Computed values

According to r²SCAN, ordered CaCu<sub>2</sub>Sn<sub>1.5</sub>Ge<sub>0.5</sub> in P-4m2 has an Im ε<sub>inter</sub> at ħω = 3 eV of 11 and an Im ε<sub>inter</sub> at ħω = 5 eV of 6.0.

At the r²SCAN level, SrTl<sub>2</sub> in P6<sub>3</sub>/mmc shows an Im ε<sub>inter</sub> at ħω = 3 eV of 11 and an Im ε<sub>inter</sub> at ħω = 5 eV of 3.5.

At the r²SCAN level, Chevrel phase InMo6Se8 in R-3 shows an Im ε<sub>inter</sub> at ħω = 3 eV of 14 and an Im ε<sub>inter</sub> at ħω = 5 eV of 12.

At the r²SCAN level, BaRhCuSb<sub>2</sub> in P4/nmm shows an Im ε<sub>inter</sub> at ħω = 3 eV of 9.3 and an Im ε<sub>inter</sub> at ħω = 5 eV of 8.0.